DFT results

r2SCAN run on Li2Ca2O3 (R-3m, #166) finished: ion-clamped dielectric constant (r²SCAN) = 3.26
r2SCAN run on LuAP (R3c, #161) finished: ion-clamped dielectric constant (r²SCAN) = 3.89